r2SCAN meta-GGA predicts that PtSnTe in P213 has a density of 10.46 g/cm³, an energy above competing phases of 14 meV/atom and a cohesive energy of 4.29 eV/atom.